{"formula": "ZrSe2", "sg": "Pca21", "xc": "DFT (PBEsol)", "E_form [eV per atom]": -1.24}
{"formula": "RbLiSnF6(11-20)", "sg": "P312", "case": "t_film = 8.1 Å", "xc": "DFT (r2SCAN)", "calculated energy gap [eV]": 3.07}
{"formula": "TaRu3", "case": "(0001)-oriented film, around 9 angstroms thick, outermost ruthenium swapped out for cobalt", "xc": "hybrid DFT (HSE06)", "remark": "doubtful: the cells may be in different spin or electronic states, so their differences needn't come from the stated change", "density of states N(E) averaged over approximately EF ± 0.2 eV [states/eV per atom]": 0.465, "DOS spin polarization near EF [%]": 5.17, "largest local magnetic moment (spin contribution) [μB]": 1.934}
{"formula": "BaAg2GaGe", "sg": "P4/nmm", "case": "neutral barium-site vacancy (V_Ba), 30-site supercell, all Δμ = 0 relative to the elemental phases", "xc": "DFT (PBEsol)", "E_f [eV]": 3.61}
{"formula": "LuGe2TaO8", "sg": "I-4", "case": "N substituting for O (site 2 of 2), 1 in 16", "xc": "MACE-MPA-0 (machine-learned potential)", "ΔE_sub [eV]": 4.50}
{"formula": "SnGeSi4", "sg": "P-3m1", "case": "neutral interstitial germanium (Ge_i), 36-site supercell, all Δμ = 0 relative to the elemental phases", "xc": "optB86b-vdW", "remark": "doubtful: it includes the strain energy of another functional's geometry", "E_f [eV]": 2.71}
{"formula": "MoVS3Se", "sg": "Pmm2", "case": "neutral vanadium-site vacancy (v_V) (next to 2 S and 4 Se), 24 atoms per supercell", "xc": "r²SCAN+D3(BJ)", "average outward displacement of the defect's nearest neighbors [Å]": 0.067, "largest host-atom relaxation distance [Å]": 0.118}
{"formula": "Ba2AgCu", "sg": "Pmc21", "xc": "DFT (r2SCAN)", "cell parameter a [Å]": 4.770, "b-axis lattice constant [Å]": 6.571, "unit-cell edge length c [Å]": 8.720}